Within r2SCAN, Sr2MnTe2F2 in P-4m2 is found to have a B/G of 1.94, a longitudinal acoustic velocity of 3.98 km/s, a speed of sound (transverse waves) of 2.20 km/s, an average sound velocity of 2.45 km/s, a θ_Debye of 251 K and a minimum lattice thermal conductivity κ_min of 0.55 W m⁻¹ K⁻¹.